Computed values

r²SCAN predicts that GeSi$_{3}$C$_{3}$Sn (space group Cm) (+1% biaxial strain in the (010) plane) has an a-axis lattice constant of 6.856 Å, a cell parameter along the b axis of 6.844 Å, a c lattice constant of 5.825 Å, a mass per unit volume of 4.597 g/cm3, an avg. NN distance r$_{NN}$ of 2.007 Å and a shortest bond length from Ge to its first coordination sphere of 2.266 Å.